Simulation summary

GeSc2Se2Te2 [#119], (001)-plane biaxial strain: -1.6%
functional: LDA
energy relative to the unstrained cell: 7.237 meV/atom
mean in-plane stress, positive in tension: -3.008 GPa

CrN (chromium nitride) [#187], using the WN cell parameters
functional: WC
net moment: 0.4 μB/atom

In2AlN3 [Imm2]
functional: r2SCAN
computed smallest direct gap: 0.938 eV

ordered In0.5Sc0.25Al0.25N [#8], +2% [100] uniaxial strain
functional: WC
computed band gap: 1.2 eV